We ran r2SCAN+rVV10 on SeTe (C2/m) (+2% biaxial strain in the (001) plane) and found that its DOS within ~0.2 eV of EF is 0.303 states/eV per atom and its ⟨vF⟩ is 7.803 10⁵ m/s.